First-principles data

## Hf(NMe2)4 adsorbed on bare In0.5Ga0.5As(110), adsorbed as the whole molecule, 0.51 per square nanometre
r2SCAN+rVV10 results
remark: the alloy is an ordered stand-in
shortest bond from adsorbate Hf to surface As: 2.86 angstrom
shortest bond from adsorbate N to surface In: 2.35 angstrom
shortest bond from adsorbate N to surface Ga: 2.06 angstrom
largest change in Hf-N bond length on adsorption: 0.168 angstrom
largest change in C-N bond length on adsorption: 0.024 angstrom